formula	symmetry	functional	remark	formation enthalpy [eV/atom]
orthorhombic Mg5 Se4 Te1	Immm	WC	doubtful: it includes the strain energy of another functional's geometry	-1.18
ZnIn4As4S	R3m	rev-vdW-DF2	-	-0.28